When FeCoPtNi (space group Pmmm, #47) (biaxially strained by +1.6% in the (010) plane, cell otherwise fixed) is calculated with optB88-vdW, the calculated band gap is 0.00 eV.